Simulation summary

With RPBE//r2SCAN+rVV10, we obtain for the ligand transfer F* + BCl3 → Cl* + BFCl2, which hands Cl to a top Sn atom (originally bonded to 6 F; already with 2 Cl in place of as many F) on SnF$_{4}$(001) surface (1.65 nm² cell) (remark: not checked against measurements; the product has a lower form) a net reaction energy including product desorption, relative to the separated reactants of -0.73 eV.

With rev-vdW-DF2, we obtain for CH$_{3}$CCHCCH$_{2}$(ads) → CH$_{3}$CCHCCH(ads) + H(ads) on Al-terminated NiAl(100) (remark: not checked against measurements) a reaction energy at infinite separation of the adsorbed species of 0.05 eV.

Calculations on HCOOH(ads) → CHOH(ads) + O(ads) on Ru(0001) with 1.3 nm⁻² of preadsorbed 2,4-dimethylpentadienyl (1.59 nm² cell, dmpd: 2,4-dimethylpentadienyl) with r2SCAN+rVV10//rev-vdW-DF2 (remark: not checked against measurements; an adsorbed state may be short-lived) yield a reaction energy at infinite separation of the adsorbed species of -0.65 eV.

Calculations on the reaction MoHCp2Cl* + H* → MoCp2Cl* + H2* on Mo(110) with optB88-vdW//rev-vdW-DF2 (remark: this method puts whole depositions too far uphill; an adsorbate's ring lies on the surface, and has nearly left its metal) yield a reaction energy at infinite separation of the adsorbed species of 0.99 eV.

Calculations on the reaction Hf-N + HCl → Hf-Cl + H-N of one molecule with one Hf-N bond in amorphous-phase Hf$_{2}$Si$_{2}$O$_{5}$N$_{2}$ (at one 2.41 Å bond picked as typical, with the attacked Hf bonded to 5 O and 3 N, and the leaving N to 2 Si and 2 Hf at angles of 90°, 97° and 129° to the bond) with r2SCAN on r2SCAN+rVV10 geometries (remark: the same calculation in r2SCAN+rVV10 missed its lab check on reaction energies; a learned potential made the glass; other bonds change too; the search is unsure in glasses with a metal; the molecule falls apart with no barrier; the attacked bond doesn't fully break) yield a product-state energy with the free molecule plus empty glass as the zero of energy (negative = more stable) of 0.63 eV.

Calculations on the reaction ZrHCpCl2* + H* → ZrCpCl2* + H2* on Al-terminated D023-ZrAl3(110) with rev-vdW-DF2 (remark: this method puts whole depositions too far uphill) yield a reaction energy at infinite separation of the adsorbed species of 0.68 eV.

With optB88-vdW//rev-vdW-DF2, we obtain for the reaction SiH2Cl2* → SiH2Cl* + Cl* on Co/Si-terminated CoSi2(110) (remark: not checked against measurements) a reaction energy at infinite separation of the adsorbed species of -0.80 eV.

Calculations on Hf(NH)I$_{4}$* → HfI$_{4}$* + NH* on Hf/N-terminated HfN(100) with r2SCAN+rVV10//rev-vdW-DF2 (remark: this method puts whole depositions too far uphill) yield a reaction energy at infinite separation of the adsorbed species of 0.78 eV.

With r2SCAN+rVV10//rev-vdW-DF2, we obtain for the reaction SiH2Cl2* → SiH2Cl* + Cl* on Si-terminated PtSi(011) (axes b < a < c) precovered with 6.3 Cl per nm² (1.58 nm² cell) (remark: not checked against measurements; the surface itself rearranges; the layer rearranges into a higher form than its reference, and a lower one may exist) a reaction energy at infinite separation of the adsorbed species of 0.76 eV.

Calculations on the reaction Al(CH3CH(CH2)CH3)2(acac)* → Al(CH3CH(CH2)CH3)2* + acac* on Al/Cu-terminated θ-CuAl2(101) (acac: acetylacetonate) with RPBE//rev-vdW-DF2 (remark: this method puts whole depositions too far uphill) yield a reaction energy at infinite separation of the adsorbed species of -0.40 eV.

Calculations on the reaction O-InMe2* + O3 → O-InMe(OOOMe)* (oxidant's insertion; following O-H* + InMe3 → O-InMe2* + CH4; the grafted In is bonded to one O and one OH of the surface) on hydroxylated bixbyite In$_{2}$O$_{3}$(111) with 3.4×10¹⁴ cm⁻² bridging OH groups (1.78 nm² cell) with RPBE//r2SCAN+rVV10 (remark: not checked against measurements) yield a reaction energy from separated reactants to product of -2.21 eV.

Calculations on the reaction SiH2Cl* → SiHCl* + H* (decomposition of an adsorbed fragment; the group's H moves to a surface Si atom that is three or more bonds from its site, and its Si atom bonds to a surface Si atom that is two bonds from its site) at the two atoms of one dimer (Si-SiH2Cl and Si-Cl) on otherwise clean Si(001) surface in its 2×1 reconstruction under +3.0% in-plane strain (2.51 nm² cell) with r2SCAN+rVV10 (remark: not checked against measurements; a bare dimer is flat rather than buckled in some state; on this stretched face a flat dimer may be lower; the reference surface relaxed to a lower form) yield a ΔE$_{rxn}$ of -0.84 eV.

Calculations on the reaction Ru(dmbd)(CO)2* → Ru(CO)2* + dmbd* on Al/Ru-terminated RuAl(110) (dmbd: 2,3-dimethylbutadiene) with optB88-vdW//rev-vdW-DF2 (remark: this method puts whole depositions too far uphill) yield a reaction energy at infinite separation of the adsorbed species of -0.18 eV.

With r2SCAN+rVV10//rev-vdW-DF2, we obtain for the reaction Hf(CH3)2* + H* → Hf(CH3)* + CH4* on Si-terminated HfSi(210) (axes b < c < a) (remark: this method puts whole depositions too far uphill) a reaction energy at infinite separation of the adsorbed species of 0.56 eV.

Calculations on SiBr$_{3}$CH$_{3}$* → SiBr$_{3}$* + CH$_{3}$* on the Si-terminated TiSi(210) surface (b < c < a) with rev-vdW-DF2 (remark: not checked against measurements) yield a reaction energy at infinite separation of the adsorbed species of -0.83 eV.

With rev-vdW-DF2, we obtain for dissociation of adsorbed SiH$_{4}$ into SiH$_{3}$* and H* on the Co/Si-terminated (100) surface of CoSi at a Cp precoverage of 1.9 nm⁻² (1.56 nm² cell) (remark: not checked against measurements) a reaction energy at infinite separation of the adsorbed species of -0.39 eV.

Calculations on the etch step (*NH)Si(CH3)3 + HF(g) → *NH2 + SiF(CH3)3(g) (HF breaking the last Si-N back bond) on α-cristobalite SiO2(101) with 4.9 single silanols per nm² (1.63 nm² cell) with HSE06-D3(BJ)//r2SCAN+rVV10 with a ωB97M-V cluster correction (remark: not checked against measurements) yield an energy of the separated products relative to the separated reactants of -0.61 eV, a relative energy of the adsorbed product state (separated reactants = 0) of -1.16 eV and a desorption energy E$_{des}$ of the volatile product of 0.55 eV.

With optB88-vdW//rev-vdW-DF2, we obtain for the decomposition of AlH(CH$_{3}$)$_{2}$* to Al(CH$_{3}$)$_{2}$* + H* over aluminum-terminated Al$_{3}$Ti(110) with preadsorbed fluorine (15.0 atoms/nm²) (1.4 nm² cell) (remark: this method puts whole depositions too far uphill; the surface itself rearranges; an adsorbed state may be short-lived; the layer has a lower arrangement that the search missed; may include a further rebuilding of the surface) a reaction energy at infinite separation of the adsorbed species of -1.24 eV.

Calculations on the reaction O-H* + SiCl4 → O-SiCl3* + HCl (first ligand exchange) on hydroxylated anatase-phase TiO$_{2}$ (001), terminal OH site density 4.7 per nm² (1.28 nm² cell) with ωB97M-V//r2SCAN+rVV10 (remark: not checked against measurements) yield a reaction energy at the most stable site found, from separated reactants to separated products of -0.61 eV.

With r2SCAN+rVV10, we obtain for the reaction Ge2H5* + H* → GeH2* + GeH4(g) (elimination from an adsorbed fragment; the group's GeH3 leaves with the other site's H, and its Ge atom bonds to that site) at two bonded surface atoms (Ge-Ge2H5 and Ge-H) on otherwise H-passivated Si(110) surface (1.25 nm² cell) (remark: not checked against measurements) a ΔE$_{rxn}$ (to separated products) of 1.76 eV, a ΔE$_{rxn}$ to the adsorbed products, prior to product desorption of 1.59 eV and a desorption energy of the gaseous byproduct of 0.17 eV.

Calculations on Si$_{2}$H$_{6}$* + F* → SiH$_{3}$SiH$_{2}$* + HF* on Ir(211) (12.8 F/nm² precoverage) (1.09 nm² cell) with rev-vdW-DF2 (remark: not checked against measurements; the layer rearranges into a higher form than its reference, and a lower one may exist; a pose with a barely broken bond is lower; an adsorbed state may be short-lived; it may split as it lands; an adsorbate has partly split) yield a reaction energy at infinite separation of the adsorbed species of -1.68 eV.

Calculations on the reaction Se-Se + H2S → Se-SH + H-Se of one molecule with one Se-Se bond in amorphous-phase GeSe$_{2}$ (lowest found in a search over such bonds) with rev-vdW-DF2 on r2SCAN+rVV10 geometries (remark: the same calculation in r2SCAN+rVV10 missed its lab check on reaction energies; a learned potential made the glass) yield a product-state energy with the free molecule plus empty glass as the zero of energy (negative = more stable) of -0.04 eV.

Calculations on the etch step (*Ge)GeH3 + *Ge-H → *Ge + *Ge + GeH4(g) (GeH4 leaving, with a neighbour's H; once the site has reacted with 2 H2) on H-Ge(100) surface (2×1, 1 H on each dimer atom) (1.28 nm² cell) with RPBE//r2SCAN+rVV10 (remark: r2SCAN+rVV10 missed its lab check on desorption; may include the relief of strain in an etched pit) yield a reaction energy for infinitely separated products of 0.23 eV and a desorption energy E$_{des}$ of the volatile product of -0.18 eV.

With HSE06-D3(BJ)//r2SCAN+rVV10, we obtain for the reaction PH2C(CH3)3(g) → PHC(CH3)3* + H* (dissociative adsorption) at the two atoms of one dimer (bare As and bare As) on clean GaAs(001)-β2(2×4) (the dimer is a top one, 2.55 nm² cell) (remark: not checked against measurements) a reaction energy from separated reactants to product of -0.55 eV.

With RPBE//rev-vdW-DF2, we obtain for the dissociation step *W(C$_{2}$H$_{4}$)Cl$_{5}$ → *WCl$_{5}$ + *C$_{2}$H$_{4}$ on the (110) facet of W (remark: this method puts whole depositions too far uphill) a reaction energy at infinite separation of the adsorbed species of -2.83 eV.

Calculations on the reaction iPr-amd* → CH3CH(CH3)NC(CH2)NCH(CH3)CH3* + H* on Al/Cu-terminated η2-CuAl(001) (axes b < c < a) (iPr-amd: N,N'-diisopropylacetamidinate) with rev-vdW-DF2 (remark: not checked against measurements) yield a reaction energy at infinite separation of the adsorbed species of 0.36 eV.

With RPBE//rev-vdW-DF2, we obtain for the surface reaction O$_{3}$_ads → O$_{2}$_ads + O_ads on Rh(211) with 2.8 × 10¹⁴ cm⁻² of preadsorbed CH$_{2}$CHCH$_{2}$ (1.07 nm² cell) (remark: not checked against measurements; an adsorbed state may be short-lived; it may split as it lands; the layer rearranges into a higher form than its reference, and a lower one may exist) a reaction energy at infinite separation of the adsorbed species of -2.24 eV.

With RPBE//rev-vdW-DF2, we obtain for the reaction CH3CH2CHC* → CH3CHCHC* + H* on Si-terminated hexagonal MoSi2(10-11) (remark: not checked against measurements) a reaction energy at infinite separation of the adsorbed species of 0.39 eV.

Calculations on the bond scission of adsorbed N$_{2}$O that gives NO* and N* on platinum (111) with rev-vdW-DF2 (remark: not checked against measurements) yield a reaction energy at infinite separation of the adsorbed species of -1.04 eV.

With ωB97M-V//r2SCAN+rVV10, we obtain for the etch step CH3Cl(g) → CH3 (on 1 O) + Cl (on 1 W) (CH3Cl breaking its C-Cl bond) on clean (001) facet of m-WO$_{3}$ (1.08 nm² cell) (remark: not checked against measurements) a reaction energy relative to the separated reactants of -0.25 eV.

With optB88-vdW//rev-vdW-DF2, we obtain for the reaction SiHBr3* → SiBr3* + H* on Si-terminated Mo5Si3(110) (remark: not checked against measurements) a reaction energy at infinite separation of the adsorbed species of -1.25 eV.

Calculations on the reaction AlCl3* → AlCl2* + Cl* on Al-terminated Ni2Al3(10-11) with r2SCAN+rVV10//rev-vdW-DF2 (remark: this method puts whole depositions too far uphill) yield a reaction energy at infinite separation of the adsorbed species of 0.19 eV.